Simulation summary

Compound, Symmetry, Case, Method, Remark, Result
TaBr5* on Al-terminated Al3Ta(110) precovered with 17.2 Al*/nm², -, periodic surface cell of 1.4 square nanometres, rev-vdW-DF2, this method missed its lab check on clean surfaces, binding energy to the surface (negative if bound) -1.35 eV; change in adsorption energy relative to the clean surface (positive = weaker binding) 1.01 eV
"HI on δ-Ni2Si(100) in the b < a < c setting, Ni-terminated, precovered with I (6.7 nm⁻²)", -, periodic surface cell of 1.05 square nanometres, rev-vdW-DF2, -, net Bader charge of the adsorbate 0.10 e; adsorbate-induced work function change 0.01 eV; highest harmonic vibrational frequency of the adsorbate 1537 cm^-1
"initially bare GaN(10-10), after adsorbing 4.1 Cl per nm²", -, "reaction 1/2 Cl2(g) → Cl(surface), 0.99 nm² cell", RPBE//r2SCAN+rVV10, not checked against measurements, average reaction energy from zero to this coverage -1.10 eV; mean energy of reaction for raising the coverage from 2.0 per nm² to this value -1.04 eV
HfZrO4, Pc, "Sc on the Hf site neighboring Al on the Hf site, polar orthorhombic phase, Hf and Zr in alternate (001) planes, charge -1, spin 1/2, about C1 symmetry, nucleus: O with 1 Sc at 2.04 Å, 1 Zr at 2.11 Å and 1 Hf at 2.16 Å, 2.81 Å from the atom with the most spin", r2SCAN on HSE06 geometries, this charge is never the stable one, ¹⁷O quadrupole coupling constant 1.35 MHz; N↑ − N↓ in the atom's Voronoi cell 0.044 electrons
cubic diamond (C), -, "substitutional Sn dopant neighboring a substitutional Al dopant, charge 0, spin 1/2, about Cs symmetry, nucleus: C with 4 C at 1.52 to 1.55 Å, 4.19 Å from the atom with the most spin", PBEsol on HSE06 geometries, -, isotropic ¹³C hyperfine coupling constant 14.9 MHz; ¹³C anisotropic hyperfine parameter b (A∥ = a + 2b) 1.06 MHz; N↑ − N↓ in the atom's Voronoi cell 0.011 electrons
amorphous In-Ga oxide (In:Ga = 1:1), -, "O atom (neighbours In at 2.08 Å (which has 5 O), In at 2.10 Å (6 O), In at 2.13 Å (5 O); 2.38 Å from the defect) at an O vacancy (charge +2; the missing O was bonded to 3 In and 1 Ga; nearest metals In at 2.1 Å, Ga at 2.2 Å, In at 2.3 Å, In at 2.6 Å and Ga at 3.4 Å)", DFT (r2SCAN), such values missed their lab check; a learned potential made the glass, ¹⁷O quadrupolar coupling constant C_Q 3.00 MHz; ηQ 0.40
bare amorphous Al2O3, -, "one impact of a neutral 15 eV Ar atom, perpendicular incidence, impact site 0.1 Å from the centre of the largest hollow among the top atoms, path missing O (1.6 Å below the top) by 0.60 Å and Al (1.7 Å below the top) by 1.78 Å, slab temperature 0 K, depth origin at the host's highest atom, increasing downward", r2SCAN molecular dynamics, "one trajectory, not a mean; a learned potential made the glass", depth of the impinging particle after 1.3 fs of simulation time -1.74 angstrom; depth of the impinging particle after 8.9 fs of simulation time -1.09 angstrom; depth of the impinging particle after 16.7 fs of simulation time -0.44 angstrom; depth of the impinging particle after 25.7 fs of simulation time 0.19 angstrom; depth of the impinging particle after 42.9 fs of simulation time 0.79 angstrom; depth of the impinging particle after 77.6 fs of simulation time 1.00 angstrom
monoclinic HfO2, -, "Zr on the Hf site neighboring Sc on the Hf site, charge +1, spin 1, about C1 symmetry, nucleus: Sc with 7 O at 2.11 to 2.21 Å, part of the defect, 2.16 Å from the atom with the most spin", DD-PBE0 on HSE06 geometries, "not checked against measurements; the sign means little, as η is near 1", scandium-45 quadrupole coupling constant (QCC) 9.48 MHz
H-terminated 4H-SiC(0001) (one H per surface Si atom), -, "etch step (*C)3Si• + CH2F2(g) → (*C)3SiF + CH2F(g) (the dangling bond taking F from CH2F2), lateral cell size: 0.98 nm²", r2SCAN+rVV10, on the hexagonally stacked one of this polytype's two terraces, Si-F distance at the transition state (a bond that the reaction forms) 2.11 Å; scissile F–C bond length in the transition structure 1.64 angstrom; lower bound on the imaginary frequency of the transition state 696 cm^-1
polar Pca2₁ phase of HfO2 with 6.25 cat.% Y and 3.12 cat.% W, -, "fully relaxed, one Hf29Y2WO64 SQS, uniform switching through the tetragonal P4_2/nmc structure", DFT (LDA), the same calculation in r2SCAN+rVV10 missed its lab check; real films switch at far lower fields, "intrinsic coercive field for forward switching, from the steepest slope of the energy path 16.2 MV/cm; intrinsic coercive field for backward switching, from the steepest slope of the energy path 15.6 MV/cm"
NbC, Fm-3m, "tensile loading in the [100] direction, uniaxial stress state", DFT (r2SCAN), -, tensile modulus at low strain 637 GPa
amorphous Si52N56H16 (a model of Si-rich SiN:H at 13 at.% H concentration), -, "reaction Si-Si + NH3 → Si-NH2 + H-Si of one molecule with one Si-Si bond, one site selected for a low-lying transition state, d(Si–Si) = 2.6 Å, attacked Si with 2 N and 2 Si neighbors, leaving Si with 1 N and 3 Si, ∠ at the latter = 109°, 112° and 126° from this bond", r2SCAN+rVV10, not checked against measurements; the glass is a bond-switching model, pre-reaction complex (PRC) formation energy from the free gas molecule and the empty glass host -0.60 eV